DFT results

Compound	Space group	System	Functional	Remark	E_f [eV per atom]	lab value
Ta4CN3	P-3m1	-	GGA-PBEsol	-	-0.99	-
Fe3Co2Ni	P4/mmm	-	GGA-PBE	-	-0.01	-
W3Ag	P2/m	-	r²SCAN	doubtful: it includes the strain energy of another functional's geometry	0.51	-
LiNbO3-type InFeO3	R3c	-	LDA	not the ground state; doubtful: it includes the strain energy of another functional's geometry	-1.56	-
HfTiSi4	Amm2	-	MS2	doubtful: it includes the strain energy of another functional's geometry	-0.44	-
Cu2InGaO4	P-3m1	-	GGA-PBE	-	-1.17	-
CdSi2	R-3m	-	GGA-PBEsol	-	0.27	-
GeTiO3	Amm2	-	LDA	-	-2.49	-
Nb2AgCu3	P3m1	-	optB86b-vdW	-	0.22	-
CdSn5O6	P4mm	-	revPBE	doubtful: it includes the strain energy of another functional's geometry	-1.03	-
NbNiAl2	I4/mmm	-	GGA-PBE	-	-0.17	-
NbReS2Se2	P3m1	-	vdW-DF-C09	doubtful: it includes the strain energy of another functional's geometry	-0.73	-
ferruccite (sodium tetrafluoroborate)	-	-	SevenNet-0+D3(BJ) (machine-learned potential)	-	-2.95	formation enthalpy = -1774 kJ/mol, or -3.064 eV/atom (single crystal, 298 K)
HfZrN2	Cm	-	SevenNet-l3i5 (machine-learned potential)	-	-1.76	-
RbKCoF4	P-1	-	PBE+U	-	-2.75	-
Ni2GeSi	Pmc21	-	SevenNet-l3i5 (machine-learned potential)	-	-0.40	-
In2GaYN4	Cm	-	PET-OMat-S (machine-learned potential)	-	-0.43	-
TaNbVN3	P-6m2	P-6m2 order with 0% unlike pairs	revPBE	doubtful: it includes the strain energy of another functional's geometry	-1.16	-
Al2PAs	R3m	-	PBE+D3	-	-0.55	-
ZrSn2N4	Pm	-	GGA-PBE	-	-0.22	-
KAl4O6I	P6/mmm	-	LDA	-	-2.45	-
SbAlPAs	R3m	-	LDA	-	-0.04	-
NaLiTa2O6	R3	-	GGA-PBE	doubtful: it includes the strain energy of another functional's geometry	-2.64	-
sodium silicide	Fm-3m	-	PET-MAD-S 1.6 (machine-learned potential)	-	0.96	-